Computed values

DFT-r2SCAN gives Al6PtLa2Si4 (space group #166) a nearest neighbours (Al–Si) of 2.51 Å, a nearest neighbours (Pt–Al) of 2.53 Å and a nearest neighbours (La–Si) of 3.07 Å.